Calculated properties

* ZrCp(NMe2)3 adsorbed on bare amorphous InGaZnO4, coverage 0.86 per nm², reacted: split into ZrC9H17N2 (on O and Zn) and C2H6N (on Ga), 1 Zr-N bond opened: RPBE-D3//r2SCAN+rVV10 (remark: not checked against measurements; one small patch, and a learned potential made the glass; other products may be lower) ΔE_ads, reactive, from the gas phase (exothermic < 0) -3.44 eV